Calculated properties

clean (100) facet of ZrN, ordered monolayer of the phosphonic acid C8H19O3P (R-PO(OH)2 → RPO3H* + ½ H2, R = octyl), 3.18 molecules per square nanometre, with 1 in the computational cell | r2SCAN+rVV10 on rev-vdW-DF2 geometries (remark: this kind of calculation missed its lab check; such changes were mostly too negative) | overlayer-induced change in work function ΔW 0.29 eV
bare Al(111) substrate, ordered monolayer of the carboxylic acid C7H6O2 (R-COOH → RCOO* + ½ H2, R = phenyl), 4.84 molecules per square nanometre, with 2 in the computational cell | BEEF-vdW on rev-vdW-DF2 geometries (remark: this kind of calculation missed its lab check; such changes were mostly too negative; a thicker slab binds a little more weakly) | overlayer-induced change in work function ΔW -1.64 eV
bare WC(0001), ending in W, ordered monolayer of the phosphonic acid C8H19O3P (R-PO(OH)2 → RPO3H* + ½ H2, R = octyl), 4.55 molecules per square nanometre, with 1 in the computational cell | rev-vdW-DF2 (remark: this kind of calculation missed its lab check; such changes were mostly too negative) | overlayer-induced change in work function ΔW -2.90 eV
bare θ-TaN(0001), ending in Ta, ordered monolayer of the carboxylic acid C19H38O2 (R-COOH → RCOO* + ½ H2, R = octadecyl), 5.38 molecules per nm², 2 per cell | optB88-vdW on rev-vdW-DF2 geometries (remark: this kind of calculation missed its lab check; such changes were mostly too negative; noisy by about 0.05 eV; a carboxylate has bent over, and binds through its carbon too) | overlayer-induced change in work function ΔW -1.64 eV
bare Re(0001) substrate, ordered monolayer of the carboxylic acid C9H18O2 (R-COOH → RCOO* + ½ H2, R = octyl), 3.81 molecules per square nanometre, with 1 in the computational cell | optB88-vdW on rev-vdW-DF2 geometries (remark: this kind of calculation missed its lab check; such changes were mostly too negative; noisy by about 0.05 eV) | overlayer-induced change in work function ΔW -1.59 eV
bare Rh(111), ordered monolayer of the sulfonic acid C18H38O3S (R-SO3H → RSO3* + ½ H2, R = octadecyl), 4.02 molecules per nm², 1 per cell | r2SCAN+rVV10 on rev-vdW-DF2 geometries (remark: this kind of calculation missed its lab check; such changes were mostly too negative) | overlayer-induced change in work function ΔW -2.61 eV
bare Pd(111) substrate, ordered monolayer of the amine C6H7N (R-NH2 → RNH2*, R = phenyl), 5.09 molecules per square nanometre, with 2 in the computational cell | rev-vdW-DF2 (remark: this kind of calculation missed its lab check; r2SCAN+rVV10's magnetism here may be an artefact; such changes were mostly too negative; not every molecule is bonded to the surface; without spin, though the layer may be magnetic) | overlayer-induced change in work function ΔW -1.81 eV
bare Ag(111) substrate, ordered monolayer of the phosphonic acid C12H24F3O3P (R-PO(OH)2 → RPO3H* + ½ H2, R = 12,12,12-trifluorododecyl), 3.97 molecules per square nanometre, with 2 in the computational cell | rev-vdW-DF2 (remark: this kind of calculation missed its lab check; such changes were mostly too negative) | overlayer-induced change in work function ΔW 0.63 eV
bare Cu(100) substrate, ordered monolayer of the carboxylic acid C8H8O2 (R-COOH → RCOO* + ½ H2, R = benzyl), 4.51 molecules per square nanometre, with 2 in the computational cell | rev-vdW-DF2 (remark: this kind of calculation missed its lab check; such changes were mostly too negative) | overlayer-induced change in work function ΔW -0.65 eV
bare wurtzite ZnO(10-10), ordered monolayer of the phosphonic acid C6H2F5O3P (R-PO(OH)2 → RPO3H* + H*, R = pentafluorophenyl, H* on a surface anion), 2.39 molecules per nm², 2 per cell | r2SCAN+rVV10 on rev-vdW-DF2 geometries (remark: this kind of calculation missed its lab check; such changes were mostly too negative; protons moved, so the layer isn't quite the equation's product) | vacuum level shift ΔE_vac on coating, excluding band bending 1.01 eV
unpassivated (110) face of rutile-structured TiO₂, ordered monolayer of the alcohol C8H18O (R-OH → RO* + H*, R = octyl, H* on a surface anion), 5.23 molecules per square nanometre, with 2 in the computational cell | BEEF-vdW on rev-vdW-DF2 geometries (remark: this kind of calculation missed its lab check; sensitive to the slab's thickness; such changes were mostly too negative; protons moved, so the layer isn't quite the equation's product) | vacuum level shift ΔE_vac on coating, excluding band bending -2.08 eV
clean (101̄0) facet of AlN, ordered monolayer of the carboxylic acid C19H38O2 (R-COOH → RCOO* + H*, R = octadecyl, H* on a surface anion), 2.59 molecules per square nanometre, with 2 in the computational cell | optB88-vdW on rev-vdW-DF2 geometries (remark: this kind of calculation missed its lab check; such changes were mostly too negative) | vacuum level shift ΔE_vac on coating, excluding band bending -1.43 eV
bare Pt(111) substrate, ordered monolayer of the alcohol C8H18O (R-OH → RO* + ½ H2, R = octyl), 3.75 molecules per square nanometre, with 1 in the computational cell | BEEF-vdW on rev-vdW-DF2 geometries (remark: this kind of calculation missed its lab check; such changes were mostly too negative) | overlayer-induced change in work function ΔW -0.91 eV
bare tetragonal SrTiO3(001), SrO-ended, ordered monolayer of the carboxylic acid C5H10O2 (R-COOH → RCOO* + H*, R = butyl, H* on a surface anion), 4.95 molecules per square nanometre, with 3 in the computational cell | optB88-vdW on rev-vdW-DF2 geometries (remark: this kind of calculation missed its lab check; such changes were mostly too negative) | vacuum level shift ΔE_vac on coating, excluding band bending 1.79 eV
clean (100) facet of MgO, ordered monolayer of the sulfonic acid C10H5F17O3S (R-SO3H → RSO3* + H*, R = 1H,1H,2H,2H-perfluorodecyl, H* on a surface anion), 2.84 molecules per square nanometre, with 1 in the computational cell | r2SCAN+rVV10 on rev-vdW-DF2 geometries (remark: this kind of calculation missed its lab check; such changes were mostly too negative) | vacuum level shift ΔE_vac on coating, excluding band bending 1.92 eV
bare hex-La₂O₃(0001), ordered monolayer of the carboxylic acid C19H38O2 (R-COOH → RCOO* + H*, R = octadecyl, H* on a surface anion), 4.99 molecules per square nanometre, with 2 in the computational cell | optB88-vdW on rev-vdW-DF2 geometries (remark: this kind of calculation missed its lab check; such changes were mostly too negative; includes a rearrangement of the surface) | vacuum level shift ΔE_vac on coating, excluding band bending -0.37 eV